formula & symmetry & theory & volume [Å³ per atom] \\
\hline
PtNi3Cu2Al4 & P3m1 & EAM (force field) & 15 \\
In6GaAsP2Sb4 & Cm & DFT (PBEsol) & 30 \\